With harmonic transition-state theory on RPBE//rev-vdW-DF2, we obtain for MoOCl3* → MoOCl2* + Cl* on Mo(321) (remark: it probably has a faster way to split; no saddle, as the path falls straight to the products) a log10 of the forward rate constant in s⁻¹ (200 °C) of 12.0, a log10 of the forward rate constant in s⁻¹ (300 °C) of 12.1, a log10 of the forward rate constant in s⁻¹ (400 °C) of 12.2, a log10 of the backward rate constant in s⁻¹ (300 °C, per site at unit coverages) of 4.0 and a log10 of the reaction probability per collision from the gas (300 °C) of 0.0.

Calculations on SiCH3* → CH3* + Si* on Ru(0001) with harmonic transition-state theory on RPBE//rev-vdW-DF2 yield a log10 of the forward rate constant in s⁻¹ (200 °C) of -2.1, a log10 of the forward rate constant in s⁻¹ (300 °C) of 0.4, a log10 of the forward rate constant in s⁻¹ (400 °C) of 2.1 and a log10 of the backward rate constant in s⁻¹ (300 °C, per site at unit coverages) of 7.2.

Calculations on the reaction RhCl2* → RhCl* + Cl* on Rh(111) precovered with 9.9 O per nm² (1.01 nm² cell) with harmonic transition-state theory on rev-vdW-DF2 (remark: this method missed its lab check on clean surfaces' barriers; the layer rearranges into a higher form than its reference, and a lower one may exist; the barrier may be too high, as the path starts above the reactants' lowest state; the search may have missed a lower arrangement of the layer; no saddle, and the path may rise further) yield a log10 of the forward rate constant in s⁻¹ (200 °C) of 7.6, a log10 of the forward rate constant in s⁻¹ (300 °C) of 8.6, a log10 of the forward rate constant in s⁻¹ (400 °C) of 9.3 and a log10 of the backward rate constant in s⁻¹ (300 °C, per site at unit coverages) of 12.8.

With harmonic transition-state theory on rev-vdW-DF2, we obtain for the decomposition of adsorbed SiHOC(CF3)(CHC(CF3)(O)) to adsorbed hfac and SiH on Ir(111) (hfac: hexafluoroacetylacetonate) (remark: this method missed its lab check on barriers) a log10 of the forward rate constant in s⁻¹ (200 °C) of 6.8, a log10 of the forward rate constant in s⁻¹ (300 °C) of 8.0, a log10 of the forward rate constant in s⁻¹ (400 °C) of 8.9 and a log10 of the backward rate constant in s⁻¹ (300 °C, per site at unit coverages) of 10.0.